Relaxed structures from a DFT study of these cases:
- RuO4 adsorbed on a full inhibitor layer of diethyl sulfide (bound by Et2S → C2H5S* + C2H5*; 2.2 per nm²) on bare TiN(100)
- the reaction RuO4 → RuO3* + O* at a full inhibitor layer of diethyl sulfide (bound by Et2S → C2H5S* + C2H5*; 2.2 per nm²) on bare TiN(100)
- the reaction RuO4 → RuO3* + O* at a full inhibitor layer of diethyl sulfide (bound by Et2S → C2H5S* + C2H5*; 2.2 per nm²), less one molecule per cell, on bare TiN(100)

They can include metastable forms and reference structures, such as a clean host or a free molecule. Learned potentials proposed many of the starting structures, and made any amorphous part.

A slab (C16H40N80O4RuS4Ti80), relaxed in r2SCAN+rVV10 with the first 80 atoms held:
225
Lattice="13.3585 0 0 0 13.3585 0 0 0 25" pbc="T T F"
N 0 0 6
N 6.679 0 6
Ti 4.676 0.668 6
Ti 11.355 0.668 6
N 2.672 1.336 6
N 9.351 1.336 6
Ti 0.668 2.004 6
Ti 7.347 2.004 6
N 5.343 2.672 6
N 12.023 2.672 6
Ti 3.34 3.34 6
Ti 10.019 3.34 6
N 1.336 4.008 6
N 8.015 4.008 6
Ti 6.011 4.676 6
Ti 12.691 4.676 6
N 4.008 5.343 6
N 10.687 5.343 6
Ti 2.004 6.011 6
Ti 8.683 6.011 6
N 0 6.679 6
N 6.679 6.679 6
Ti 4.676 7.347 6
Ti 11.355 7.347 6
N 2.672 8.015 6
N 9.351 8.015 6
Ti 0.668 8.683 6
Ti 7.347 8.683 6
N 5.343 9.351 6
N 12.023 9.351 6
Ti 3.34 10.019 6
Ti 10.019 10.019 6
N 1.336 10.687 6
N 8.015 10.687 6
Ti 6.011 11.355 6
Ti 12.691 11.355 6
N 4.008 12.023 6
N 10.687 12.023 6
Ti 2.004 12.691 6
Ti 8.683 12.691 6
Ti 0 0 8.112
Ti 6.679 0 8.112
N 4.676 0.668 8.112
N 11.355 0.668 8.112
Ti 2.672 1.336 8.112
Ti 9.351 1.336 8.112
N 0.668 2.004 8.112
N 7.347 2.004 8.112
Ti 5.343 2.672 8.112
Ti 12.023 2.672 8.112
N 3.34 3.34 8.112
N 10.019 3.34 8.112
Ti 1.336 4.008 8.112
Ti 8.015 4.008 8.112
N 6.011 4.676 8.112
N 12.691 4.676 8.112
Ti 4.008 5.343 8.112
Ti 10.687 5.343 8.112
N 2.004 6.011 8.112
N 8.683 6.011 8.112
Ti 0 6.679 8.112
Ti 6.679 6.679 8.112
N 4.676 7.347 8.112
N 11.355 7.347 8.112
Ti 2.672 8.015 8.112
Ti 9.351 8.015 8.112
N 0.668 8.683 8.112
N 7.347 8.683 8.112
Ti 5.343 9.351 8.112
Ti 12.023 9.351 8.112
N 3.34 10.019 8.112
N 10.019 10.019 8.112
Ti 1.336 10.687 8.112
Ti 8.015 10.687 8.112
N 6.011 11.355 8.112
N 12.691 11.355 8.112
Ti 4.008 12.023 8.112
Ti 10.687 12.023 8.112
N 2.004 12.691 8.112
N 8.683 12.691 8.112
Ti 4.704 0.632 10.226
Ti 11.351 0.675 10.22
N 2.681 1.331 10.233
Ti 0.649 1.987 10.192
Ti 7.325 2.015 10.236
Ti 3.375 3.347 10.207
Ti 10.016 3.373 10.235
N 1.334 4.013 10.229
N 8.026 4.011 10.244
Ti 6.046 4.7 10.228
Ti 12.641 4.668 10.214
Ti 2.031 6.043 10.218
N 6.683 6.691 10.239
N 13.352 6.674 10.245
Ti 4.666 7.328 10.231
Ti 11.325 7.352 10.246
N 2.678 8.019 10.238
Ti 0.679 8.671 10.23
Ti 7.372 8.681 10.243
Ti 3.333 10.013 10.23
Ti 10.003 9.986 10.227
N 1.332 10.681 10.246
Ti 12.69 11.346 10.22
Ti 6.004 11.378 10.236
N 4.004 12.017 10.242
Ti 2.017 12.674 10.226
Ti 8.631 12.663 10.232
N 6.68 0.009 10.26
N 9.34 1.335 10.257
N 5.344 2.676 10.276
N 12.01 2.664 10.262
N 4.017 5.339 10.266
N 10.684 5.349 10.267
Ti 8.693 6.016 10.28
N 9.347 8.007 10.268
N 12.024 9.344 10.262
N 5.348 9.35 10.261
N 8.003 10.681 10.26
N 10.673 12.014 10.255
N 13.356 13.352 10.259
Ti 2.674 1.318 12.217
N 0.72 2.025 12.217
N 3.273 3.303 12.242
Ti 1.339 4.001 12.194
N 6.043 4.686 12.215
Ti 0.025 6.676 12.246
Ti 5.32 9.354 12.246
Ti 10.7 12.004 12.245
N 11.293 0.627 12.282
Ti 9.343 1.32 12.253
N 7.341 2.044 12.301
N 12.712 4.641 12.278
N 8.694 6.01 12.286
N 4.665 7.341 12.348
N 0.679 8.663 12.304
N 7.319 8.715 12.311
N 3.334 10.02 12.332
N 10.027 10.001 12.274
Ti 1.318 10.688 12.254
N 12.701 11.392 12.284
N 1.981 12.695 12.337
N 8.684 12.685 12.329
Ti 13.342 0.039 12.363
N 4.666 0.676 12.359
Ti 12.038 2.615 12.367
Ti 5.309 2.722 12.383
N 10.06 3.322 12.365
Ti 4 5.31 12.375
N 2.007 5.994 12.378
N 11.386 7.355 12.36
N 5.988 11.36 12.368
Ti 6.652 0.029 12.53
Ti 2.66 7.999 12.542
Ti 12.034 9.361 12.465
Ti 8.007 10.698 12.529
Ti 3.988 12.009 12.536
Ti 8.022 3.988 12.618
Ti 10.766 5.325 12.631
Ti 6.649 6.687 12.595
Ti 9.36 8.028 12.653
O 6.78 6.612 14.339
O 8.088 4.221 14.36
O 9.232 7.67 14.378
S 12.957 1.472 14.514
H 8.712 1.733 14.484
S 4.744 4.108 14.526
H 0.029 6.542 14.526
C 6.896 0.513 14.604
H 2.523 3.154 14.748
H 0.257 4.774 14.688
C 11.515 5.39 14.67
C 2.634 8.238 14.654
H 4.52 9.312 14.742
S 12.288 10.164 14.709
C 3.738 12.079 14.655
H 2.402 0.439 14.787
S 8.319 10.747 14.839
H 8.971 0.002 14.93
H 6.217 1.337 14.857
H 1.95 9.071 14.866
H 2.986 11.322 14.917
H 4.125 0.818 15.019
C 8.306 0.86 15.036
C 12.981 5.615 14.984
Ru 8.492 5.994 15.033
H 11.142 0 15.071
H 10.961 6.224 15.108
H 2.17 7.347 15.093
H 6.966 8.776 15.097
H 4.687 11.74 15.092
H 6.55 12.974 15.134
C 3.349 0.077 15.216
H 11.168 4.468 15.157
H 4.653 7.606 15.19
C 4.007 8.484 15.257
C 3.291 3.514 15.448
C 11.715 0.743 15.633
H 10.923 8.435 15.663
C 7.172 9.64 15.728
H 2.423 5.467 15.778
H 11.03 1.536 15.939
H 6.245 10.198 15.879
H 3.609 2.652 16.035
C 11.805 8.974 16.011
H 8.374 1.188 16.081
H 13.162 5.777 16.053
H 12.627 8.264 16.13
H 3.183 0.065 16.301
H 3.966 8.791 16.31
C 2.74 4.598 16.356
H 13.06 12.658 16.509
O 8.727 5.895 16.676
C 12.385 0.094 16.831
H 1.879 4.224 16.914
H 8.694 8.666 16.91
H 3.499 4.929 17.066
C 7.759 9.206 17.058
H 10.71 10.42 17.178
C 11.522 9.704 17.313
H 12.957 0.826 17.404
H 11.631 13.011 17.487
H 7.061 8.537 17.567
H 7.953 10.065 17.704
H 12.403 10.243 17.664
H 11.224 8.99 18.085

A slab (C16H40N80O4RuS4Ti80), relaxed in r2SCAN+rVV10 with the first 80 atoms held:
225
Lattice="13.3585 0 0 0 13.3585 0 0 0 25" pbc="T T F"
N 0 0 6
N 6.679 0 6
Ti 4.676 0.668 6
Ti 11.355 0.668 6
N 2.672 1.336 6
N 9.351 1.336 6
Ti 0.668 2.004 6
Ti 7.347 2.004 6
N 5.343 2.672 6
N 12.023 2.672 6
Ti 3.34 3.34 6
Ti 10.019 3.34 6
N 1.336 4.008 6
N 8.015 4.008 6
Ti 6.011 4.676 6
Ti 12.691 4.676 6
N 4.008 5.343 6
N 10.687 5.343 6
Ti 2.004 6.011 6
Ti 8.683 6.011 6
N 0 6.679 6
N 6.679 6.679 6
Ti 4.676 7.347 6
Ti 11.355 7.347 6
N 2.672 8.015 6
N 9.351 8.015 6
Ti 0.668 8.683 6
Ti 7.347 8.683 6
N 5.343 9.351 6
N 12.023 9.351 6
Ti 3.34 10.019 6
Ti 10.019 10.019 6
N 1.336 10.687 6
N 8.015 10.687 6
Ti 6.011 11.355 6
Ti 12.691 11.355 6
N 4.008 12.023 6
N 10.687 12.023 6
Ti 2.004 12.691 6
Ti 8.683 12.691 6
Ti 0 0 8.112
Ti 6.679 0 8.112
N 4.676 0.668 8.112
N 11.355 0.668 8.112
Ti 2.672 1.336 8.112
Ti 9.351 1.336 8.112
N 0.668 2.004 8.112
N 7.347 2.004 8.112
Ti 5.343 2.672 8.112
Ti 12.023 2.672 8.112
N 3.34 3.34 8.112
N 10.019 3.34 8.112
Ti 1.336 4.008 8.112
Ti 8.015 4.008 8.112
N 6.011 4.676 8.112
N 12.691 4.676 8.112
Ti 4.008 5.343 8.112
Ti 10.687 5.343 8.112
N 2.004 6.011 8.112
N 8.683 6.011 8.112
Ti 0 6.679 8.112
Ti 6.679 6.679 8.112
N 4.676 7.347 8.112
N 11.355 7.347 8.112
Ti 2.672 8.015 8.112
Ti 9.351 8.015 8.112
N 0.668 8.683 8.112
N 7.347 8.683 8.112
Ti 5.343 9.351 8.112
Ti 12.023 9.351 8.112
N 3.34 10.019 8.112
N 10.019 10.019 8.112
Ti 1.336 10.687 8.112
Ti 8.015 10.687 8.112
N 6.011 11.355 8.112
N 12.691 11.355 8.112
Ti 4.008 12.023 8.112
Ti 10.687 12.023 8.112
N 2.004 12.691 8.112
N 8.683 12.691 8.112
N 6.68 0.003 10.246
Ti 4.706 0.621 10.222
Ti 11.357 0.686 10.219
N 2.682 1.333 10.236
Ti 0.652 1.995 10.197
Ti 7.332 2.011 10.239
Ti 3.364 3.344 10.227
Ti 10.006 3.375 10.247
N 1.333 4.018 10.239
N 8.023 4.007 10.239
Ti 6.059 4.709 10.227
Ti 12.645 4.668 10.226
Ti 2.02 6.046 10.222
N 6.684 6.679 10.231
N 13.351 6.675 10.244
Ti 4.664 7.326 10.243
N 2.676 8.019 10.236
Ti 7.342 8.65 10.248
Ti 0.675 8.679 10.226
Ti 3.335 10.01 10.228
Ti 10.022 10.005 10.21
N 1.335 10.687 10.245
Ti 6.005 11.373 10.236
Ti 12.695 11.351 10.218
N 4.004 12.013 10.244
N 10.678 12.027 10.242
Ti 2.019 12.684 10.229
Ti 8.632 12.677 10.227
N 0 0.001 10.259
N 9.343 1.338 10.251
N 5.344 2.672 10.26
N 12.009 2.673 10.274
N 4.015 5.337 10.255
N 10.683 5.353 10.259
Ti 8.693 5.998 10.269
Ti 11.334 7.354 10.257
N 9.343 8.013 10.287
N 5.342 9.348 10.252
N 12.029 9.347 10.256
N 8.004 10.673 10.276
Ti 2.675 1.321 12.228
Ti 9.334 1.318 12.25
N 0.721 2.032 12.222
Ti 1.341 4.006 12.21
N 6.023 4.673 12.222
Ti 13.356 6.682 12.237
N 10.067 10.039 12.221
Ti 10.702 12.012 12.23
N 11.295 0.639 12.284
N 4.675 0.666 12.348
N 7.34 2.002 12.303
Ti 5.325 2.679 12.298
N 3.301 3.315 12.306
N 12.708 4.664 12.339
Ti 3.994 5.335 12.313
N 8.724 6.027 12.34
N 4.653 7.338 12.334
N 7.284 8.647 12.28
N 0.682 8.668 12.301
Ti 5.327 9.324 12.252
N 3.33 10.024 12.317
Ti 1.321 10.699 12.251
N 12.705 11.398 12.297
N 1.982 12.698 12.331
N 8.681 12.668 12.337
Ti 13.341 0.046 12.366
Ti 12.043 2.633 12.381
N 10.034 3.325 12.383
N 1.997 6.006 12.385
N 11.361 7.382 12.388
Ti 9.339 8.077 12.374
Ti 8.022 10.685 12.409
N 6.011 11.338 12.399
Ti 2.654 8.006 12.545
Ti 12.044 9.374 12.489
Ti 3.997 12.01 12.522
Ti 6.67 13.351 12.535
Ti 10.7 5.337 12.574
Ti 8.005 3.984 12.703
Ti 6.68 6.657 12.696
O 7.745 4.042 14.376
O 6.676 6.428 14.378
S 12.996 1.461 14.52
C 6.915 0.289 14.631
H 8.77 1.453 14.55
S 4.728 4.091 14.608
C 2.762 8.294 14.641
H 4.604 9.467 14.583
S 8.803 9.739 14.554
C 3.699 12.142 14.641
H 2.426 0.555 14.662
C 11.088 5.364 14.682
S 12.347 10.071 14.744
H 11.93 6.069 14.756
H 6.244 1.112 14.906
H 11.513 4.384 14.934
H 2.029 9.076 14.881
H 2.912 11.417 14.892
H 4.145 0.873 15.021
H 8.969 13.091 15.03
H 11.025 0.224 15.099
C 8.317 0.605 15.108
H 2.403 7.377 15.122
H 4.815 7.778 15.115
H 6.806 8.556 15.148
H 4.614 11.782 15.128
H 6.541 12.745 15.131
C 3.329 0.162 15.161
H 2.772 2.909 15.207
C 4.146 8.637 15.157
H 9.364 6.565 15.315
H 11.132 8.114 15.435
H 2.097 5.275 15.518
C 7.38 9.346 15.627
C 11.769 0.776 15.678
C 9.996 5.745 15.674
H 0.196 7.466 15.701
H 6.762 10.245 15.695
C 3.418 3.588 15.772
Ru 6.459 4.876 15.84
H 10.522 2.535 15.919
H 9.335 4.897 15.854
C 11.844 8.772 15.931
H 8.341 0.962 16.143
H 3.073 0.173 16.228
H 4.149 8.999 16.192
H 12.303 0.047 16.291
C 2.638 4.765 16.32
C 11.123 1.857 16.527
C 13.019 7.996 16.492
H 3.91 3.007 16.553
H 10.411 6.052 16.641
O 6.859 3.485 16.743
H 11.299 9.291 16.723
H 3.301 5.488 16.799
O 5.748 6.113 16.777
H 8.465 8.005 16.929
H 11.88 2.449 17.045
H 0.377 8.653 16.986
C 7.837 8.894 17.004
H 1.908 4.417 17.053
H 12.668 7.256 17.217
H 10.468 1.41 17.277
H 8.404 9.676 17.512
H 6.967 8.634 17.611

A slab (C16H40N80O4RuS4Ti80), relaxed in r2SCAN+rVV10 with the first 80 atoms held:
225
Lattice="13.3585 0 0 0 13.3585 0 0 0 25" pbc="T T F"
N 0 0 6
N 6.679 0 6
Ti 4.676 0.668 6
Ti 11.355 0.668 6
N 2.672 1.336 6
N 9.351 1.336 6
Ti 0.668 2.004 6
Ti 7.347 2.004 6
N 5.343 2.672 6
N 12.023 2.672 6
Ti 3.34 3.34 6
Ti 10.019 3.34 6
N 1.336 4.008 6
N 8.015 4.008 6
Ti 6.011 4.676 6
Ti 12.691 4.676 6
N 4.008 5.343 6
N 10.687 5.343 6
Ti 2.004 6.011 6
Ti 8.683 6.011 6
N 0 6.679 6
N 6.679 6.679 6
Ti 4.676 7.347 6
Ti 11.355 7.347 6
N 2.672 8.015 6
N 9.351 8.015 6
Ti 0.668 8.683 6
Ti 7.347 8.683 6
N 5.343 9.351 6
N 12.023 9.351 6
Ti 3.34 10.019 6
Ti 10.019 10.019 6
N 1.336 10.687 6
N 8.015 10.687 6
Ti 6.011 11.355 6
Ti 12.691 11.355 6
N 4.008 12.023 6
N 10.687 12.023 6
Ti 2.004 12.691 6
Ti 8.683 12.691 6
Ti 0 0 8.112
Ti 6.679 0 8.112
N 4.676 0.668 8.112
N 11.355 0.668 8.112
Ti 2.672 1.336 8.112
Ti 9.351 1.336 8.112
N 0.668 2.004 8.112
N 7.347 2.004 8.112
Ti 5.343 2.672 8.112
Ti 12.023 2.672 8.112
N 3.34 3.34 8.112
N 10.019 3.34 8.112
Ti 1.336 4.008 8.112
Ti 8.015 4.008 8.112
N 6.011 4.676 8.112
N 12.691 4.676 8.112
Ti 4.008 5.343 8.112
Ti 10.687 5.343 8.112
N 2.004 6.011 8.112
N 8.683 6.011 8.112
Ti 0 6.679 8.112
Ti 6.679 6.679 8.112
N 4.676 7.347 8.112
N 11.355 7.347 8.112
Ti 2.672 8.015 8.112
Ti 9.351 8.015 8.112
N 0.668 8.683 8.112
N 7.347 8.683 8.112
Ti 5.343 9.351 8.112
Ti 12.023 9.351 8.112
N 3.34 10.019 8.112
N 10.019 10.019 8.112
Ti 1.336 10.687 8.112
Ti 8.015 10.687 8.112
N 6.011 11.355 8.112
N 12.691 11.355 8.112
Ti 4.008 12.023 8.112
Ti 10.687 12.023 8.112
N 2.004 12.691 8.112
N 8.683 12.691 8.112
Ti 4.706 0.633 10.22
Ti 11.35 0.663 10.227
N 2.681 1.334 10.225
Ti 0.645 1.992 10.186
Ti 7.327 2.009 10.233
Ti 10.015 3.348 10.237
Ti 3.372 3.353 10.203
N 1.339 4.016 10.227
N 8.026 4.007 10.246
Ti 6.049 4.703 10.232
Ti 12.673 4.669 10.238
Ti 2.03 6.048 10.216
N 6.682 6.687 10.228
N 13.356 6.681 10.246
Ti 4.672 7.326 10.233
Ti 11.335 7.371 10.241
N 2.68 8.021 10.241
Ti 0.69 8.682 10.235
Ti 7.368 8.67 10.244
Ti 3.334 10.017 10.233
Ti 9.993 9.997 10.229
N 1.335 10.685 10.244
Ti 6.007 11.383 10.232
Ti 12.69 11.351 10.22
N 4.005 12.018 10.244
Ti 2.02 12.675 10.221
Ti 8.642 12.662 10.239
N 6.683 0.008 10.258
N 9.342 1.325 10.252
N 5.346 2.676 10.273
N 12.014 2.665 10.261
N 4.019 5.339 10.269
N 10.685 5.349 10.265
Ti 8.677 6.016 10.275
N 9.348 8.005 10.265
N 5.348 9.352 10.259
N 12.025 9.353 10.269
N 7.999 10.68 10.256
N 10.675 12.01 10.273
N -0.001 13.356 10.259
Ti 2.675 1.335 12.197
N 0.723 2.027 12.212
N 3.276 3.304 12.228
Ti 1.322 4.012 12.205
N 6.044 4.686 12.228
Ti 0.027 6.697 12.247
Ti 5.324 9.363 12.236
N 11.298 0.621 12.292
Ti 9.352 1.316 12.251
N 7.341 2.038 12.306
N 10.053 3.305 12.325
Ti 10.754 5.309 12.314
N 2.012 5.993 12.344
N 8.701 5.998 12.318
N 4.655 7.35 12.349
N 11.394 7.363 12.343
N 0.674 8.689 12.333
N 7.314 8.705 12.306
N 9.993 9.991 12.258
Ti 1.337 10.697 12.26
N 12.728 11.402 12.258
Ti 10.712 11.981 12.315
N 1.991 12.714 12.319
N 8.684 12.68 12.344
Ti 13.335 0.043 12.359
N 4.661 0.679 12.363
Ti 12.052 2.624 12.369
Ti 5.326 2.714 12.383
N 12.716 4.664 12.378
Ti 3.996 5.284 12.366
Ti 12.027 9.368 12.421
N 3.34 10.011 12.353
N 5.978 11.363 12.356
Ti 6.65 0.025 12.531
Ti 2.688 7.996 12.547
Ti 8.003 10.698 12.522
Ti 3.987 12.034 12.538
Ti 8.022 3.982 12.6
Ti 9.361 8.028 12.611
Ti 6.622 6.687 12.693
O 8.16 4.206 14.348
O 9.279 7.689 14.348
H 10.731 4.363 14.447
O 6.691 6.619 14.376
S 12.947 1.519 14.517
H 8.634 1.69 14.534
S 4.726 3.978 14.536
H 11.279 6.102 14.481
C 6.811 0.48 14.614
H 2.952 2.316 14.607
S 11.952 10.484 14.623
H 1.909 10.644 14.617
C 3.654 11.981 14.649
H 1.761 4.54 14.747
H 0.653 6.631 14.671
C 2.518 7.786 14.665
S 8.118 10.715 14.842
H 6.114 1.29 14.863
Ru 8.703 5.955 14.933
H 3.213 6.978 14.929
H 6.834 8.679 14.92
C 10.68 5.325 14.986
H 0.455 8.355 15.05
H 4.417 11.284 15.016
H 1.527 12.344 14.953
H 8.88 13.326 14.994
C 8.212 0.825 15.084
H 2.915 8.697 15.131
C 2.27 11.562 15.12
H 6.457 12.926 15.111
H 3.92 12.963 15.059
H 11.154 0.061 15.185
C 1.117 7.497 15.186
C 3.307 3.11 15.282
C 6.864 9.58 15.532
H 5.897 10.088 15.476
C 11.646 0.919 15.649
C 2.165 4.04 15.639
H 10.25 9.122 15.648
H 10.91 1.717 15.764
C 11.2 9.526 15.989
H 8.251 1.154 16.131
H 1.348 3.493 16.112
H 3.689 2.605 16.171
H 1.092 7.223 16.248
H 11.873 8.688 16.191
H 2.229 11.304 16.185
H 12.319 4.746 16.282
H 2.505 4.837 16.303
C 11.284 5.098 16.367
O 8.53 6.03 16.602
H 10.713 4.353 16.922
H 11.279 6.02 16.949
H 12.975 13.085 16.864
C 12.245 0.528 16.989
H 8.158 8.709 17.022
C 7.194 9.216 16.968
H 10.34 11.221 17.006
C 11.021 10.395 17.219
H 6.438 8.529 17.355
H 12.744 1.379 17.457
H 7.227 10.1 17.607
H 11.972 10.807 17.561
H 11.462 0.174 17.663
H 10.59 9.805 18.032

A slab (C16H40N80O4RuS4Ti80), relaxed in r2SCAN+rVV10 with the first 80 atoms held:
225
Lattice="13.3585 0 0 0 13.3585 0 0 0 25" pbc="T T F"
N 0 0 6
N 6.679 0 6
Ti 4.676 0.668 6
Ti 11.355 0.668 6
N 2.672 1.336 6
N 9.351 1.336 6
Ti 0.668 2.004 6
Ti 7.347 2.004 6
N 5.343 2.672 6
N 12.023 2.672 6
Ti 3.34 3.34 6
Ti 10.019 3.34 6
N 1.336 4.008 6
N 8.015 4.008 6
Ti 6.011 4.676 6
Ti 12.691 4.676 6
N 4.008 5.343 6
N 10.687 5.343 6
Ti 2.004 6.011 6
Ti 8.683 6.011 6
N 0 6.679 6
N 6.679 6.679 6
Ti 4.676 7.347 6
Ti 11.355 7.347 6
N 2.672 8.015 6
N 9.351 8.015 6
Ti 0.668 8.683 6
Ti 7.347 8.683 6
N 5.343 9.351 6
N 12.023 9.351 6
Ti 3.34 10.019 6
Ti 10.019 10.019 6
N 1.336 10.687 6
N 8.015 10.687 6
Ti 6.011 11.355 6
Ti 12.691 11.355 6
N 4.008 12.023 6
N 10.687 12.023 6
Ti 2.004 12.691 6
Ti 8.683 12.691 6
Ti 0 0 8.112
Ti 6.679 0 8.112
N 4.676 0.668 8.112
N 11.355 0.668 8.112
Ti 2.672 1.336 8.112
Ti 9.351 1.336 8.112
N 0.668 2.004 8.112
N 7.347 2.004 8.112
Ti 5.343 2.672 8.112
Ti 12.023 2.672 8.112
N 3.34 3.34 8.112
N 10.019 3.34 8.112
Ti 1.336 4.008 8.112
Ti 8.015 4.008 8.112
N 6.011 4.676 8.112
N 12.691 4.676 8.112
Ti 4.008 5.343 8.112
Ti 10.687 5.343 8.112
N 2.004 6.011 8.112
N 8.683 6.011 8.112
Ti 0 6.679 8.112
Ti 6.679 6.679 8.112
N 4.676 7.347 8.112
N 11.355 7.347 8.112
Ti 2.672 8.015 8.112
Ti 9.351 8.015 8.112
N 0.668 8.683 8.112
N 7.347 8.683 8.112
Ti 5.343 9.351 8.112
Ti 12.023 9.351 8.112
N 3.34 10.019 8.112
N 10.019 10.019 8.112
Ti 1.336 10.687 8.112
Ti 8.015 10.687 8.112
N 6.011 11.355 8.112
N 12.691 11.355 8.112
Ti 4.008 12.023 8.112
Ti 10.687 12.023 8.112
N 2.004 12.691 8.112
N 8.683 12.691 8.112
N 0.007 0 10.25
N 6.683 0.001 10.25
Ti 4.708 0.646 10.233
Ti 11.376 0.689 10.223
N 2.672 1.336 10.249
N 9.35 1.336 10.24
Ti 0.629 2.033 10.228
Ti 7.328 1.981 10.233
Ti 3.322 3.354 10.234
Ti 10.063 3.357 10.217
N 8.027 4.006 10.244
Ti 6.002 4.662 10.196
Ti 8.727 6.032 10.219
N 0 6.671 10.228
N 6.677 6.683 10.238
Ti 4.618 7.331 10.223
Ti 11.378 7.347 10.248
N 2.666 8.007 10.241
Ti 0.68 8.632 10.248
Ti 7.351 8.708 10.21
N 5.338 9.351 10.242
Ti 3.334 10.022 10.228
Ti 10.037 9.994 10.213
Ti 12.701 11.34 10.222
Ti 5.996 11.389 10.237
N 4.004 12.021 10.242
N 10.686 12.029 10.245
Ti 2.018 12.687 10.231
Ti 8.644 12.674 10.231
N 5.334 2.667 10.277
N 12.02 2.684 10.25
N 1.327 4.011 10.254
Ti 12.692 4.694 10.289
N 3.998 5.335 10.275
N 10.693 5.355 10.25
Ti 1.983 6.001 10.256
N 9.358 8.022 10.274
N 12.037 9.342 10.258
N 1.335 10.675 10.257
N 8.012 10.686 10.27
Ti 2.688 1.316 12.237
Ti 9.34 1.311 12.236
Ti 8.026 4.011 12.236
N 6.074 4.702 12.214
Ti 6.681 6.681 12.205
Ti 5.327 9.341 12.231
N 10.068 10.047 12.227
Ti 10.703 12.013 12.227
Ti 13.353 0.011 12.347
N 11.333 0.654 12.322
N 0.662 1.981 12.253
N 7.353 2.029 12.344
N 3.304 3.302 12.266
N 10.008 3.335 12.315
N 12.653 4.678 12.292
N 8.662 6.039 12.333
N 0.699 8.676 12.284
N 7.277 8.657 12.259
N 3.34 10.02 12.332
Ti 1.336 10.696 12.259
N 12.703 11.376 12.306
N 2.003 12.692 12.323
N 8.696 12.671 12.34
N 4.681 0.677 12.362
Ti 5.353 2.713 12.38
Ti 4.031 5.299 12.39
N 2.049 5.979 12.357
N 4.675 7.332 12.36
N 11.323 7.382 12.378
Ti 9.323 8.084 12.382
Ti 8.025 10.673 12.372
N 6.013 11.341 12.393
Ti 6.678 0.004 12.521
Ti 10.646 5.385 12.533
Ti 12.045 9.367 12.498
Ti 4.001 12.013 12.531
Ti 11.97 2.69 12.625
Ti 1.337 3.961 12.644
Ti 2.675 8.002 12.554
Ti 13.353 6.656 12.795
O 12.068 2.71 14.378
O 1.213 3.6 14.351
O 0.02 6.555 14.421
S 5.047 4.182 14.526
S 8.819 9.514 14.532
C 6.959 0.232 14.642
H 2.67 0.703 14.596
H 8.87 1.3 14.554
H 8.273 4.459 14.593
C 10.306 5.312 14.625
C 3.722 12.141 14.649
C 2.659 8.221 14.651
H 6.509 8.94 14.774
S 12.38 9.904 14.77
H 6.327 1.081 14.926
H 10.071 6.344 14.908
H 1.916 9.001 14.872
H 4.459 9.414 14.871
H 2.88 11.481 14.899
H 11.396 12.284 14.937
S 0.072 0.16 14.971
H 9.574 3.321 15.031
H 11.289 5.077 15.049
H 2.22 7.288 15.019
H 8.996 12.942 15.003
C 8.378 0.475 15.113
H 11.106 0.691 15.051
H 4.356 0.807 15.116
C 9.243 4.356 15.126
H 7.683 6.767 15.113
H 4.607 11.715 15.137
H 6.548 12.701 15.135
C 3.464 0.185 15.168
H 4.683 7.678 15.183
C 3.992 8.516 15.303
H 3.179 2.939 15.403
C 7.373 8.887 15.438
C 11.684 13.215 15.44
Ru 0.239 2.391 15.515
H 11.165 7.981 15.524
C 3.914 3.613 15.839
H 2.561 5.293 15.838
C 7.561 7.47 15.944
C 11.941 8.6 15.972
H 12.821 7.971 16.098
H 3.093 0.211 16.199
H 8.446 0.803 16.158
H 8.968 4.517 16.176
H 7.187 9.582 16.26
H 3.912 8.722 16.379
H 4.534 3.041 16.534
C 3.228 4.776 16.53
H 6.696 7.149 16.529
H 8.454 7.388 16.568
H 3.954 5.492 16.92
C 11.533 13.05 16.938
O 0.415 2.628 17.14
H 10.598 9.849 17.124
H 10.49 12.835 17.183
C 11.474 9.215 17.277
H 12.145 12.223 17.299
H 2.622 4.409 17.362
H 11.83 0.599 17.466
H 12.26 9.82 17.732
H 11.208 8.423 17.982
